Task: estimate the PBEsol on HSE06 geometries result for the (Zn_Ga + F_i) complex in Ga1 N1 (charge -1, spin 1/2, about Cs symmetry, nucleus: Ga with 4 N at 1.95 to 1.96 Å, 2.68 Å from the atom with the most spin).
Answer: ⁶⁹Ga quadrupolar coupling constant CQ 4.79 MHz and spin-up minus spin-down electron count in the atom's Voronoi cell 0.001 electrons